Computed values

We ran HSE06 on the chromium arsenide CrAs2 (space group C2/m) and found that its density of states within about 0.2 eV of the Fermi level is 0.144 states/eV per atom.
When the (010) surface of lanthanum nickel telluride La5NiTe2 (space group Pbam) (18.8 Å thick film) is calculated with PBEsol, the surface energy is 0.8 J/m2.